Simulation summary

ScHfP$_2$ (I4$_1$/amd) was studied in PBEsol, where its lowest zone-center optical phonon frequency (negative if imaginary) equals 91.61 cm-1.
A neutral Mg antisite on the Ag site (next to 6 Ag and 6 Ga) in MgAg$_5$Ga$_6$ (C2/m) (36-atom cell, from the pure elements) was studied in HSE06 (remark: doubtful: it includes the strain energy of another functional's geometry), where its defect formation energy equals -0.30 eV.